PET-OMAD-S (machine-learned potential) predicts that Ca3Mg3In2 in P-62m, #189 has a C44 of 25.05 GPa, a Poisson's ratio (Voigt–Reuss–Hill average) of 0.292, a polycrystalline P-wave velocity of 3.985 km s⁻¹, a S-wave velocity of the polycrystalline material of 2.160 km s⁻¹ and a Debye temperature from elastic wave velocities of 234.5 K.